Calculated properties

wurtzite AlN alloyed with Y at 16.7% of the cation sites, (0001) film at -1% biaxial strain, one quasi-random Al40Y8N48 cell, single domain; GGA-PBEsol (remark: not checked against measurements); stiffness matrix element C11: 307 GPa; stiffness matrix element C12: 145 GPa; stiffness matrix element C13: 121 GPa; stiffness matrix element C33: 284 GPa; stiffness matrix element C44: 83 GPa
polar orthorhombic (Pca21) ZrO2, (101) film at 0% biaxial strain, single domain, axis 1 the long one and 3 along the polarization as counted from fluorite; r²SCAN (remark: not checked against measurements); stiffness matrix element C11: 357 GPa; stiffness matrix element C22: 388 GPa; stiffness matrix element C33: 381 GPa; stiffness matrix element C23: 126 GPa; stiffness matrix element C13: 103 GPa; stiffness matrix element C12: 137 GPa
Ge-doped, O-deficient polar orthorhombic Pca2_1 Hf₀.₅Zr₀.₅O₂ with Ge on 6.25% of cation sites and uncompensated vacancies on 3.12% of O sites, stress-free, one quasi-random Hf15Zr15Ge2O62 cell, single domain, axis 1 the long one and 3 along the polarization as counted from fluorite; r²SCAN (remark: not checked against measurements); stiffness matrix element C11: 315 GPa; stiffness matrix element C22: 347 GPa; stiffness matrix element C33: 333 GPa; stiffness matrix element C23: 105 GPa; stiffness matrix element C13: 81 GPa; stiffness matrix element C12: 111 GPa
Li-Si co-doped wurtzite AlN with 8.33% Li and 16.7% Si on the cation sites, stress-free, one quasi-random Al36Si8Li4N48 cell, single domain; HSE (remark: not checked against measurements); stiffness matrix element C11: 381 GPa; stiffness matrix element C12: 127 GPa; stiffness matrix element C13: 99 GPa; stiffness matrix element C33: 366 GPa; stiffness matrix element C44: 117 GPa
polar orthorhombic (Pca21) Hf0.25Zr0.75O2 with Ce on 3.12% of the cation sites, stress-free, one quasi-random Zr24Hf7CeO64 cell, single domain, axis 1 the long one and 3 along the polarization as counted from fluorite; HSE (remark: not checked against measurements); stiffness matrix element C11: 353 GPa; stiffness matrix element C22: 405 GPa; stiffness matrix element C33: 398 GPa; stiffness matrix element C23: 132 GPa; stiffness matrix element C13: 103 GPa; stiffness matrix element C12: 137 GPa
polar orthorhombic (Pca21) Hf₀.₇₅Zr₀.₂₅O₂ with Sr on 6.25% of the cation sites and compensating vacancies on 3.12% of the O sites, stress-free, one quasi-random Hf23Zr7Sr2O62 cell, single domain, axis 1 the long one and 3 along the polarization as counted from fluorite; r²SCAN (remark: not checked against measurements); stiffness matrix element C11: 344 GPa; stiffness matrix element C22: 354 GPa; stiffness matrix element C33: 360 GPa; stiffness matrix element C23: 116 GPa; stiffness matrix element C13: 106 GPa; stiffness matrix element C12: 132 GPa
polar orthorhombic (Pca21) Hf₀.₅Zr₀.₅O₂ with Ca on 6.25% of the cation sites and compensating vacancies on 3.12% of the O sites, stress-free, one quasi-random Hf15Zr15Ca2O62 cell, single domain, axis 1 the long one and 3 along the polarization as counted from fluorite; r2SCAN+rVV10 (remark: not checked against measurements); stiffness matrix element C11: 359 GPa; stiffness matrix element C22: 371 GPa; stiffness matrix element C33: 375 GPa; stiffness matrix element C23: 127 GPa; stiffness matrix element C13: 118 GPa; stiffness matrix element C12: 147 GPa
charge-compensated Y/Si co-doped polar orthorhombic HfO₂ (Pca2_1) with Y on 12.5% and Si on 6.25% of cation sites and vacancies on 3.12% of O sites, stress-free, one quasi-random Hf26Y4Si2O62 cell, single domain, axis 1 the long one and 3 along the polarization as counted from fluorite; LDA (remark: not checked against measurements); stiffness matrix element C11: 279 GPa; stiffness matrix element C22: 360 GPa; stiffness matrix element C33: 344 GPa; stiffness matrix element C23: 111 GPa; stiffness matrix element C13: 84 GPa; stiffness matrix element C12: 104 GPa
polar orthorhombic (Pca21) ZrO₂ with Sc on 3.12% of the cation sites and V on 3.12% of the cation sites, stress-free, one quasi-random Zr30ScVO64 cell, single domain, axis 1 the long one and 3 along the polarization as counted from fluorite; LDA (remark: not checked against measurements); stiffness matrix element C11: 362 GPa; stiffness matrix element C22: 375 GPa; stiffness matrix element C33: 366 GPa; stiffness matrix element C23: 126 GPa; stiffness matrix element C13: 115 GPa; stiffness matrix element C12: 143 GPa
wurtzite Al₀.₇₅Sc₀.₂₅N alloyed with La at 16.7% of the cation sites, (0001) film at -1% biaxial strain, one quasi-random Al28Sc12La8N48 cell, single domain; LDA (remark: not checked against measurements); stiffness matrix element C11: 217 GPa; stiffness matrix element C12: 137 GPa; stiffness matrix element C13: 124 GPa; stiffness matrix element C33: 221 GPa; stiffness matrix element C44: 56 GPa
wurtzite GaN alloyed with B at 4.17% of the cation sites, stress-free, one quasi-random Ga46B2N48 cell, single domain; r2SCAN+rVV10 (remark: not checked against measurements); stiffness matrix element C11: 374 GPa; stiffness matrix element C12: 138 GPa; stiffness matrix element C13: 100 GPa; stiffness matrix element C33: 414 GPa; stiffness matrix element C44: 100 GPa
wurtzite ZnO with Mg on 33.3% of the cation sites, stress-free, one quasi-random Zn32Mg16O48 cell, single domain; r²SCAN (remark: not checked against measurements); stiffness matrix element C11: 207 GPa; stiffness matrix element C12: 119 GPa; stiffness matrix element C13: 105 GPa; stiffness matrix element C33: 197 GPa; stiffness matrix element C44: 44 GPa
wurtzite AlN with Si on 6.25% of the cation sites and compensating vacancies on 2.08% of the cation sites, (0001) film at +1% biaxial strain, one quasi-random Al44Si3N48 cell, single domain; LDA (remark: not checked against measurements); stiffness matrix element C11: 367 GPa; stiffness matrix element C12: 125 GPa; stiffness matrix element C13: 107 GPa; stiffness matrix element C33: 329 GPa; stiffness matrix element C44: 116 GPa
wurtzite Al0.83Sc0.17N with La on 4.17% of the cation sites, stress-free, one quasi-random Al38Sc8La2N48 cell, single domain; LDA (remark: not checked against measurements); stiffness matrix element C11: 313 GPa; stiffness matrix element C12: 146 GPa; stiffness matrix element C13: 126 GPa; stiffness matrix element C33: 266 GPa; stiffness matrix element C44: 90 GPa
wurtzite ZnO:Mg with 25% cation substitution and Mg columns running along the c axis, stress-free, Zn36Mg12O48 cell, single domain; HSE (remark: not checked against measurements); stiffness matrix element C11: 210 GPa; stiffness matrix element C12: 116 GPa; stiffness matrix element C13: 101 GPa; stiffness matrix element C33: 204 GPa; stiffness matrix element C44: 46 GPa
polar orthorhombic (Pca21) ZrO₂ with Ba on 6.25% of the cation sites and compensating vacancies on 3.12% of the O sites, (001) film at 0% biaxial strain, one quasi-random Zr30Ba2O62 cell, single domain, axis 1 the long one and 3 along the polarization as counted from fluorite; r2SCAN+rVV10 (remark: not checked against measurements); stiffness matrix element C11: 335 GPa; stiffness matrix element C22: 310 GPa; stiffness matrix element C33: 323 GPa; stiffness matrix element C23: 102 GPa; stiffness matrix element C13: 98 GPa; stiffness matrix element C12: 122 GPa